Simulation summary

Formula; Case; Theory; Remark; Energy of the transition state relative to the gas-phase reactant [eV]
H abstraction from H2O* forming OH* and H* on Ru(10-15) functionalized with 1.8 acac per nm²; 1.69 nm² cell, acac: acetylacetonate; r²SCAN+rVV10//rev-vdW-DF2; "the same calculation in rev-vdW-DF2 missed its lab check on clean surfaces' barriers; any barrier to entering the layer is left out"; -0.24
N2H4* → NH2NH* + H* on Ir(211) precovered with 1.8 CH2CHCH2/nm²; 1.09 nm² cell; rev-vdW-DF2; "this method missed its lab check on clean surfaces' barriers; any barrier to entering the layer is left out"; -1.03
decomposition of adsorbed Si3H8 to adsorbed SiH3SiHSiH3 and adsorbed H on silicon-terminated C54 TiSi2(111) with 5.9 preadsorbed iodine atoms per square nanometer; 1.36 nm² cell; optB88-vdW//rev-vdW-DF2; "the same calculation in rev-vdW-DF2 missed its lab check on clean surfaces' barriers; the layer has a lower arrangement that the search missed"; 0.62
elementary step CH3CH2I* → CH2CH2I* + H* on F-covered Rh(111) with 9.9 preadsorbed F atoms per nm²; 1.01 nm² cell; r²SCAN+rVV10//rev-vdW-DF2; "the same calculation in rev-vdW-DF2 missed its lab check on clean surfaces' barriers; the barrier may be too high, as the path starts above the reactants' lowest state; any barrier to entering the layer is left out; the slab's lower magnetic state isn't used"; -0.89